First-principles data

According to HSE06, monoclinic Li₂WO₆Te (P2₁/c, No. 14) has a calculated energy band gap of 4.94 eV.
At the HSE06+D3 level, B1 sodium hydride shows a calculated energy band gap of 5.03 eV.